Simulation summary

- o-HfO<sub>2</sub> (Pca2<sub>1</sub>, orthorhombic), La<sub>Hf</sub>–Mg<sub>Hf</sub> complex: HSE06 (remark: the host may rearrange around La_Hf–Mg_Hf(+2); the host may rearrange around La_Hf(+1); the host may rearrange around Mg_Hf(+1)) pair binding energy (positive = bound) for La<sub>Hf</sub><sup>•</sup> + Mg<sub>Hf</sub><sup>•</sup> -> (La<sub>Hf</sub>-Mg<sub>Hf</sub>)<sup>••</sup> 0.83 eV